Q: What does HSE06 give for WPt4Cu3 (#139)?
A: The density of states within about 0.2 eV of the Fermi level is 0.303 states/eV per atom.

Q: What does HSE06+D3(BJ) give for Sb substituting for S (site 2 of 6) in NbWS3Se (P3m1) (1 in 24) (remark: doubtful: the cells may differ in a second way, such as a distortion that only some of them made, so their differences needn't come from the stated change)?
A: The density of states within about 0.4 eV of the Fermi level is 0.341 states/eV per atom.

Task: estimate the HSE06 result for a neutral Sn vacancy in SnGe10Si (P3m1) (48-atom cell, from the pure elements) (remark: doubtful: it includes the strain energy of another functional's geometry).
Answer: formation energy 2.2 eV

Q: What does PBEsol+DMFT give for a (001)-oriented film of FeF2 (iron difluoride) (approximately 10 Å thick, with Cl on the outermost F sites)?
A: The largest lasting moment of a d shell in the paramagnet is 3.914 μB and the largest instantaneous moment of a d shell is 3.928 μB.

Task: estimate the HSE06 result for Ta2Nb2W7Mo (P3m1).
Answer: density of states within about 0.4 eV of the Fermi level 0.395 states/eV per atom

Q: What does r2SCAN give for neutral titanium on the niobium site in TiNb2Ru4Al (#166) (32-atom host supercell, chemical potentials taken from the elemental phases)?
A: The formation energy is -1.3 eV.

Q: What does r2SCAN give for CaRuSn (#129)?
A: The density of states within about 0.2 eV of the Fermi level is 0.347 states/eV per atom.

Task: estimate the r2SCAN result for CaZrAsPO8 (#8).
Answer: volume 14 Å³/atom

Task: estimate the PBEsol result for the (110) surface of TiV4Pt5 (P4/mmm) (3.8 Å film).
Answer: density of states within about 0.2 eV of the Fermi level 1.348 states/eV per atom

Q: What does PBEsol give for yttrium substituting for indium in Ni3In (#194) (1 out of 6) (remark: doubtful: the average over energy may be far from the value at the Fermi level itself, and can even change the other way)?
A: The spin polarisation near the Fermi level is -16.25 %.

Task: estimate the WC result for the (010) facet of Ca2MgS3 (#71) (thickness t = 13.8 Å).
Answer: surface energy 0.5 J/m2

Task: estimate the HSE12 result for Hf2STe3 (C2/m) (remark: doubtful).
Answer: theoretical band gap 0.2 eV

Task: estimate the r2SCAN+rVV10 result for a two-dimensional crystal of SnPS3 (#148) (2 monolayers).
Answer: mean electron effective mass 0.72 m_e

Task: estimate the TASK result for GeSnSiC3 (#1) (remark: doubtful: the gap is so narrow that the bands may be inverted).
Answer: mean electron effective mass 0.29 m_e

Q: What does r2SCAN+D3(BJ) give for a neutral vacancy on the sulfur sublattice (site 1 of 10) in Hf2Zr2NbS10 (#156) (45-atom host supercell, chemical potentials taken from the elemental phases)?
A: The formation energy is 3.9 eV.

Task: estimate the vdW-DF2 result for the (11-20) facet of PtAu2 (#164) (thickness t = 4.3 Å) (remark: doubtful: it includes the strain energy of another functional's geometry).
Answer: surface energy 1.1 J/m2